{"formula": "Ca3ZnO", "sg": "R-3m", "case": "Cl substituting for O, 1 in 7", "xc": "DFT-LDA", "remark": "doubtful: it includes the strain energy of another functional's geometry", "ΔE_sub [eV]": 3.62}
{"formula": "corundum-type Ti₂O₃", "case": "yttrium substitutional on titanium, 1 out of 16", "xc": "HSE06 hybrid DFT", "remark": "doubtful: a missing or small moment may come from starting with too little spin, or none", "ΔE_sub [eV]": -0.15}